initially bare NiSi(010), in the setting Pnma, whose b is the shortest axis, after adsorbing 14.2 Cl per nm², reaction Cl(g) → Cl(surface), 1.13 nm² cell by r²SCAN+rVV10 (remark: not checked against measurements; a rebuilt layer, which a real surface needn't reach; the starting surface has a lower form) -> mean ΔE_rxn from zero up to this coverage -3.16 eV
low-density a-InGaZnO₄ model with ρ = 4.75 g·cm⁻³, O atom (bonded to 2 In and 1 Ga; to 2 In and 2 Ga without the defect; 2.66 Å from the defect) at an O vacancy holding two H (charge +2; as one H on metal and a hydroxyl; the missing O was bonded to 1 In, 1 Ga and 1 Zn; nearest metals Ga at 1.8 Å, In at 2.1 Å, Zn at 2.6 Å, Ga at 3.1 Å and Zn at 3.8 Å) by r2SCAN (remark: such values missed their lab check; a learned potential made the glass) -> ¹⁷O quadrupolar coupling constant C_Q 4.96 MHz, η (EFG) 0.56
TiN (Fm-3m), V_N–S complex by RPBE on rescaled r²SCAN geometries (remark: not checked against measurements; the small cell strains the interstitial, raising its energy) -> log₁₀ c_v for 50% S trapping at 100 °C (c_v in vacancies per host atom) -84.3, log₁₀ c_v for 50% S trapping at 400 °C (c_v in vacancies per host atom) -46.4, log₁₀ c_v for 50% S trapping at 800 °C (c_v in vacancies per host atom) -28.8
the aqueous cleavage of the Si-C bond of Si(OH)3-C≡CH (a cluster model of a low-k film, as made or after a plasma) by acid hydrolysis with H3O⁺, 3 further explicit waters, etchant at 1 mol/L, associative path by ωB97M-V/SMD//B3LYP-D4 (remark: this method missed its lab check; the change with temperature is unreliable; probably too high, as the hydronium must stay beside the bond) -> ΔG‡(80 °C, largest rise from reactants or any earlier minimum) 161.3 kJ/mol, log10 of the pseudo-first-order Eyring rate constant per bond in s⁻¹ at 80 °C and 1 mol/L etchant -11.0, ΔG‡(160 °C, largest rise from reactants or any earlier minimum) 178.3 kJ/mol, log10 of the pseudo-first-order Eyring rate constant per bond in s⁻¹ at 160 °C and 1 mol/L etchant -8.5
3C-SiC (F-43m) with Ga on 0.926% of the Si sites (4.5×10²⁰ cm⁻³), periodic array of neutral dopants, at the undoped r2SCAN lattice, no spin-orbit coupling by r2SCAN (remark: not checked against measurements) -> number of free holes per dopant atom 1
MoS₂ (P6₃/mmc), 2H polytype, [2-1-10] uniaxial tension, all other stress components zero by r²SCAN+rVV10 (remark: the structure may change to another form before the highest stress) -> ρv² of the slowest elastic wave at 16.2% elongation 6.4 GPa
perovskite SrTiO₃ with 4 Sr replaced by Ca in a supercell of 8 formula units, one quasi-random cell, (001) film clamped to the lattice of LaNiO3, space group Pm, pseudocubic axes a ≤ b, single domain at 0 K and fixed strain by PBEsol (remark: the same calculation in r2SCAN+rVV10 missed its lab check; the perovskite cell's tilts and polarity may come from its cation order; for one orientation of the dopants; the cell is polar, so this may be a frozen ferroelectric's response; r2SCAN+rVV10 missed a lab check of how strain shifts anatase's soft mode; omits the quantum motion that keeps real SrTiO3 non-polar) -> field-induced polarization perpendicular to the film at 1 MV/cm, for the softer field polarity 4.37 μC/cm², stored energy density U (E = 1 MV/cm, out of plane, softer polarity) 2.28 J/cm³
gas-phase dissociative electron attachment e⁻ + NiCpF → NiF⁻ + Cp by B2GP-PLYP-D3(BJ)//ωB97X-D3(BJ) (remark: not checked against measurements; a ground state's spin is unsure) -> reaction threshold energy from thermochemistry at 0 K 2.24 eV